First-principles data

Compound	Space group	Case	Functional	Remark	Result
Mg3PSb	P3m1	at 4 GPa	PBEsol	without LO-TO splitting	highest-frequency Γ mode without LO–TO splitting 325 cm⁻¹
WHfSTe₃	P3m1	at the lattice parameters of WMoSTe₃	PBE	-	N(E) within ~0.2 eV of EF 0.589 states/eV per atom
Pb₂NCl	R3̄m	under 3 GPa pressure	PBEsol	-	N(E) within ~0.2 eV of EF 0.131 states/eV per atom
ordered Sn₀.₇₅Si₀.₂₅	P3m1	-	PBEsol	-	N(E) within ~0.2 eV of EF 0.103 states/eV per atom
CoCuAl₅	Cm	+1% (010) biaxial strain, out-of-plane dimension fixed	PBEsol	-	N(E) within ~0.2 eV of EF 0.451 states/eV per atom; elastic strain energy 1.649 meV atom⁻¹; average in-plane stress (σxx + σyy)/2 (tensile > 0) 2.148 GPa
TaWTi₆C₈	P2/m	under uniaxial strain of -2.25% in the [010] direction	PW91	-	N(E) within ~0.4 eV of EF 0.260 states/eV per atom
HfSi₃O₈	C2	under uniaxial strain of +0.8% in the [001] direction	PBE	-	elastic strain energy 0.055 meV atom⁻¹; stress along the uniaxial loading direction (positive for tension) 0.295 GPa
double perovskite Ba₂CoWO₆	-	biaxially strained by +1.5% in the (001) plane	r2SCAN+rVV10	doubtful: the cells may be in different spin or electronic states, so their differences needn't come from the stated change	N(E) within ~0.2 eV of EF 0.300 states/eV per atom
zinc-blende Si₀.₅Ge₀.₅	F4̄3m	-	LDA	-	cell volume per atom 21 Å3/atom
Na₁₀EuCd₁₂	I4̄3m	-	PBE+U	-	ΔEf -0.1 eV atom⁻¹
Fe₅Cu₄Pt	P4/mmm	-	PET-OMat-S (machine-learned potential)	-	lowest Γ-point phonon frequency excluding acoustic modes (imaginary reported as negative) 52.52 cm⁻¹
ordered Hf₀.₅Ti₀.₅O₂	R3̄m	at the lattice parameters of HfZrO₄	r²SCAN	-	electron band mass 1.35 m0
ordered Hf₀.₂₅Zr₀.₅Ti₀.₂₅N	Pmm2	-	r²SCAN	-	ΔEf -2.0 eV atom⁻¹
La₂FeSiO₆	P4/mmm	-	SCAN	-	magnetic moment 0.3 μ_B/atom
CdZnTe2	P-4m2	-3% biaxial strain in the (001) plane, other dimensions held	revTPSS	-	harmonic mean of the directional hole effective masses 0.201 m0; elastic strain energy 23.18 meV atom⁻¹; average in-plane stress (σxx + σyy)/2 (tensile > 0) -3.185 GPa
Ga2PAs	P3m1	-	PBE	-	theoretical density 4.580 g/cm^3; average nearest-neighbor distance 2.414 angstrom; lattice parameter a 3.964 angstrom; unit-cell edge length c 6.537 angstrom; ⟨d⟩ from the Ga site to its 4 NNs 2.436 angstrom
CdSiN₂	R3m	under 4 GPa pressure	PBE+D3	without LO-TO splitting	highest-frequency Γ mode without LO–TO splitting 1087 cm⁻¹
Mg3ZnSe4	P4/mmm	-	revPBE	-	electron band mass 0.25 m0
Cs₂AuSbCl₆	P4/mmm	-	r²SCAN	-	ΔEf -1.3 eV atom⁻¹
cinnabar-phase cadmium telluride	-	biaxially strained by +0.75% in the (0001) plane	Stillinger-Weber (force field)	-	elastic strain energy 0.427 meV atom⁻¹; average in-plane stress (σxx + σyy)/2 (tensile > 0) 0.278 GPa
Mn₂Te₃	R3̄c	biaxially strained by +1.6% in the (0001) plane	r²SCAN	-	N(E) within ~0.2 eV of EF 0.582 states/eV per atom; largest on-site spin moment 3.579 μB
zinc dichloride	-	2D slab, under an in-plane biaxial strain of -1%	PBE	-	theoretical band gap 4.5 eV
ordered Cd₀.₅Mg₀.₅Ga₂O₄	F4̄3m	-	PBEsol	-	theoretical density 5.856 g/cm^3; average nearest-neighbor distance 2.009 angstrom; lattice parameter a 8.511 angstrom; ⟨d⟩ from the Mg site to its 4 NNs 2.017 angstrom
ordered SrZr₀.₂₅Ti₀.₇₅O₃	Pmmm	under 2 GPa pressure	PBE	-	electron band mass 0.61 m0